DFT (r2SCAN) run on orthorhombic CsPdH2 (Cmcm) finished: absorption cross section per particle volume (C_abs/V) for a small sphere immersed in water, 400 to 700 nm = 9.5 μm²/μm³, absorption cross section per particle volume (C_abs/V) for a small sphere immersed in water, 700 to 1350 nm = 16 μm²/μm³